{"compound": "In2Cu", "space_group": "P-3m1", "method": "r2SCAN", "volume [Å³/atom]": 20.5}
{"compound": "Ni3PtSi4", "space_group": "Pmc21", "system": "uniaxial [100] strain of -1%", "method": "SevenNet-l3i5 (machine-learned potential)", "volume [Å³/atom]": 12.8}
{"compound": "Sn3Ge4S7", "space_group": "C2/m", "method": "PBE", "density [g/cm³]": 4.667, "mean distance to the nearest neighbour [Å]": 2.712, "lattice constant a [Å]": 17.29, "lattice constant b [Å]": 3.955, "lattice constant c [Å]": 9.796, "β of the conventional cell [°]": 112.3}
{"compound": "AlRu2Ta", "space_group": "P4/mmm", "system": "under +2.25% shear between [100] and [001]", "method": "PBE", "density of states within about 0.2 eV of the Fermi level [states/eV per atom]": 0.237, "mean Fermi velocity [10⁵ m/s]": 4.572}
{"compound": "HfZrSiGe", "space_group": "Pmm2", "method": "r2SCAN", "computed band gap [eV]": 0.00}
{"compound": "cubic diamond (C)", "system": "+3% biaxial strain in (110), no Poisson relaxation", "method": "GFN1-xTB (tight binding)", "energy relative to the unstrained cell [meV/atom]": 41.75, "mean in-plane stress, positive in tension [GPa]": 37.66}
{"compound": "PbZnSSe", "space_group": "R3m", "method": "PET-MAD-S 1.6 (machine-learned potential)", "remark": "without LO-TO splitting", "highest zone-center phonon [cm-1]": 293}
{"compound": "Hf2GeO6", "space_group": "Immm", "method": "SevenNet-l3i5 (machine-learned potential)", "formation energy [eV/atom]": -2.62}
{"compound": "cubic perovskite ZrBaO3", "method": "PBEsol+SOC", "computed smallest direct gap [eV]": 3.264, "experimental value": "smallest direct gap 5.3 eV (cubic perovskite, Γ-Γ)"}
{"compound": "rock-salt HfN", "space_group": "Fm-3m", "system": "+3% (001) biaxial strain", "method": "SCAN", "density of states within about 0.2 eV of the Fermi level [states/eV per atom]": 0.298, "mean Fermi velocity [10⁵ m/s]": 10.89, "energy relative to the unstrained cell [meV/atom]": 40.88, "mean in-plane stress, positive in tension [GPa]": 17.40}
{"compound": "Sn2PtS4Se2", "system": "sheet, -1.6% biaxial strain in its plane", "method": "HSE06@PBE", "computed smallest direct gap [eV]": 2.329}
{"compound": "Ru", "space_group": "Fm-3m", "method": "PBEsol", "density of states within about 0.2 eV of the Fermi level [states/eV per atom]": 1.043, "mean Fermi velocity [10⁵ m/s]": 6.964, "shear modulus (Hill average) [GPa]": 208.4, "Young's modulus (Hill average) [GPa]": 520.1, "elastic constant C11 [GPa]": 526.3, "elastic constant C12 [GPa]": 252.1, "experimental value": "Ru (hcp, P63/mmc): shear modulus 173 GPa (298 K, annealed), Young's modulus 432 GPa"}